ferroelectric orthorhombic hafnium(IV) oxide, F_O, charge 0, spin 1/2, on the O site with 3 Hf at a mean 2.10 Å, about C1 symmetry, nucleus: Hf with 7 O at 2.06 to 2.22 Å, 3.38 Å from the atom with the most spin by DD-PBE0 on HSE06 geometries (remark: hardly checked against measurements for such a metal; this charge is never the stable one; the electron may be partly the host's own; the orbital term is left out, and may be large; the isotropic part lacks core polarization) -> ¹⁷⁷Hf Fermi contact hyperfine interaction 30.9 MHz, axial hyperfine constant b of hafnium-177 with A∥ = a + 2b -0.99 MHz